Simulation summary

With DSH, we obtain for As at the S position (As_S) in In₂S₂Te in I4₁md (1 of 12 replaced) a calculated largest energy gap near the Fermi level of 1.864 eV and a calculated electronic gap between occupied and empty levels of 0.000 eV.
Calculations on BaAuSbTe3 in P21/m with r2SCAN yield an a-axis length of 9.275 Å, a cell length b of 4.510 Å and a lattice parameter c of 9.939 Å.
Calculations on Ti₂MoGe₂Si₄ in C222 with PET-OMat-S (machine-learned potential) yield a bulk modulus B0 of 150 GPa.
Calculations on a neutral K vacancy in KCuS in P63/mmc (24-atom cell, from the pure elements) with HSE06 (remark: doubtful: it includes the strain energy of another functional's geometry) yield an energy of formation of 2.0 eV.